{"compound": "PdRuSi2", "space_group": "P2_1/m", "method": "optB88-vdW", "remark": "doubtful: it includes the strain energy of another functional's geometry", "enthalpy of formation [eV atom⁻¹]": -0.50}
{"compound": "Sr2RhO4", "space_group": "I4/mmm", "method": "RPBE", "calculated VBM–CBM gap [eV]": 0.00}
{"compound": "FeVO3", "space_group": "R3c", "lab value": "FeVO3 (phase not stated): saturation moment per atom 0.03 μB (4.2 K, at 11 kG, weak net moment, vibrating coil magnetometer)", "method": "r2SCAN", "net magnetization [Bohr magnetons per atom]": 1.16}
{"compound": "SrHfO3 (strontium hafnate)", "space_group": "P4/mbm", "system": "-1.5% (110) biaxial strain", "method": "PBE", "strain energy Es [meV/atom]": 7.452, "average in-plane stress (σxx + σyy)/2 (tensile > 0) [GPa]": -5.904}
{"compound": "MnPtCuNi5", "space_group": "Pmmm", "method": "r2SCAN", "net magnetization [Bohr magnetons per atom]": 0.95}
{"compound": "K5AgTe3", "space_group": "P-62m", "system": "using the K5AgSe3 cell parameters", "method": "HSE06@PBE", "calculated min. direct gap [eV]": 2.174}
{"compound": "Al4Se3S", "space_group": "P3m1", "method": "SevenNet-0+D3(BJ) (machine-learned potential)", "bulk modulus B0 [GPa]": 24}
{"compound": "LiAlF4 (lithium tetrafluoroaluminate)", "space_group": "P-43m", "method": "rSCAN", "calculated min. direct gap [eV]": 8.411}